Computed values

Formula  System  Functional  Remark  Result
amorphous Si2N2O surface carrying 1.7 NH2, 3.4 OH and 3.4 NH per nm², with 3.4 HCl per nm² adsorbed  removal of one surface atom as NH3(g), 1.18 nm² cell  r2SCAN+rVV10  not checked against measurements; a rebuilt layer, which a real surface needn't reach; an upper bound; one patch of a glass that a learned potential made; the starting surface has a lower form  removal energy at the easiest site found, with any ligands taken from the surface 1.29 eV
the reaction AlH2Cl* → AlHCl* + H* on Al-terminated D023-ZrAl3(110)  -  harmonic transition-state theory on rev-vdW-DF2  this method missed its lab check on barriers  base-10 logarithm of the forward reaction rate constant in s⁻¹ at 200 °C 10.1; base-10 logarithm of the forward reaction rate constant in s⁻¹ at 300 °C 10.7; base-10 logarithm of the forward reaction rate constant in s⁻¹ at 400 °C 11.1; log10 of the reverse reaction rate per site in s⁻¹ at unit coverages and 300 °C 11.8; base-10 logarithm of the reactive sticking coefficient at 300 °C 0.0